Computed values

According to PBEsol, FeVNb<sub>2</sub>Ti<sub>2</sub> in C2/m, no. 12 has an average DOS within approximately ±0.4 eV of the Fermi level of 0.976 states/eV per atom, a VRH shear modulus G of 56.81 GPa, an isotropic Young's modulus in the Voigt–Reuss–Hill (VRH) scheme of 153.4 GPa, a largest normal-mode wavenumber at the simulation cell's Brillouin-zone center of 366.9 1/cm, a ΔE<sub>mix</sub> vs. R-3m Ti<sub>2</sub>V<sub>3</sub>Fe and R-3m Ti<sub>2</sub>Nb<sub>3</sub>Fe of 23.60 meV per atom and a Poisson's ratio from the Hill-averaged bulk and shear moduli of 0.350.
At the PBEsol level, NbTiZr<sub>4</sub>N<sub>6</sub> in P3m1, no. 156 shows an average DOS within approximately ±0.4 eV of the Fermi level of 0.354 states/eV per atom, a VRH shear modulus G of 160.9 GPa, an isotropic Young's modulus in the Voigt–Reuss–Hill (VRH) scheme of 405.4 GPa, an elastic tensor component C<sub>11</sub> of 477.5 GPa, an elastic tensor component C<sub>12</sub> of 162.0 GPa and an elastic tensor component C<sub>13</sub> of 202.0 GPa.
According to PBEsol, YLa<sub>2</sub>O<sub>3</sub> in C2/m, no. 12 has an average DOS within approximately ±0.4 eV of the Fermi level of 0.414 states/eV per atom.
At the PBEsol level, In<sub>6</sub>Au<sub>2</sub>AgNi<sub>3</sub> in R-3, no. 148 shows an average DOS within approximately ±0.4 eV of the Fermi level of 0.459 states/eV per atom.
At the PBEsol+D3(BJ) level, In4Al2NSb5 in Pm shows an average DOS within approximately ±0.4 eV of the Fermi level of 0.172 states/eV per atom.
According to HISS, NiCo<sub>3</sub>Si<sub>8</sub> in Pm-3m, no. 221 ((110) biaxial strain, ε = +4.5%) has an average DOS within approximately ±0.4 eV of the Fermi level of 0.212 states/eV per atom, an E(ε) − E(0) of 39.38 meV per atom and a mean in-plane stress (negative in compression) of 11.06 GPa.
According to OFR2, Al<sub>2</sub>In<sub>2</sub>N<sub>3</sub>As in Cm, no. 8 has an average DOS within approximately ±0.4 eV of the Fermi level of 0.141 states/eV per atom.
According to GAM, MoTaNbAl9 in Fmm2 has an average DOS within approximately ±0.4 eV of the Fermi level of 0.328 states/eV per atom.
At the PBEsol level, Ag<sub>2</sub>NaPoF in P4/mmm, no. 123 shows an average DOS within approximately ±0.4 eV of the Fermi level of 0.143 states/eV per atom.
According to PBEsol, SnNbHf in Fmm2, no. 42 (remark: doubtful: it relaxed to a cell whose proportions differ from the given one's by over 8%) has an average DOS within approximately ±0.4 eV of the Fermi level of 0.798 states/eV per atom, a largest normal-mode wavenumber at the simulation cell's Brillouin-zone center of 206.0 1/cm and a ΔE<sub>mix</sub> vs. I4/mmm Nb<sub>2</sub>Sn and I4/mmm Hf<sub>2</sub>Sn of 10.69 meV per atom.
At the PBEsol level, Al<sub>2</sub>RuTiSc<sub>2</sub> in I4mm, no. 107 shows an average DOS within approximately ±0.4 eV of the Fermi level of 0.527 states/eV per atom, a VRH shear modulus G of 62.77 GPa, an isotropic Young's modulus in the Voigt–Reuss–Hill (VRH) scheme of 159.1 GPa, a largest normal-mode wavenumber at the simulation cell's Brillouin-zone center of 357.9 1/cm, a ΔE<sub>mix</sub> vs. P4/mmm Sc<sub>3</sub>RuAl<sub>2</sub> and P4/mmm Ti<sub>3</sub>RuAl<sub>2</sub> of 8.641 meV per atom and a Poisson's ratio from the Hill-averaged bulk and shear moduli of 0.267.
According to BEEF-vdW, Sn2Si3 in R3m has an average DOS within approximately ±0.4 eV of the Fermi level of 0.050 states/eV per atom.
At the HSE06 level, ordered Al<sub>0.25</sub>In<sub>0.75</sub>Se in Pm-3m, no. 221 shows an average DOS within approximately ±0.4 eV of the Fermi level of 0.376 states/eV per atom and a largest normal-mode wavenumber at the simulation cell's Brillouin-zone center of 156.2 1/cm.
According to optB88-vdW, Sn<sub>2</sub>AlAg<sub>3</sub>Sr<sub>6</sub> in C2, no. 5 has an average DOS within approximately ±0.4 eV of the Fermi level of 0.705 states/eV per atom.
At the r2SCAN+SOC level, MnP-type PtSi shows an average DOS within approximately ±0.4 eV of the Fermi level of 0.234 states/eV per atom.
According to AM05+SOC, MnWB4 in Immm has an average DOS within approximately ±0.4 eV of the Fermi level of 0.498 states/eV per atom, a largest atomic spin magnetic moment of 2.725 Bohr magnetons and a largest orbital moment magnitude on any atom of 0.022 Bohr magnetons.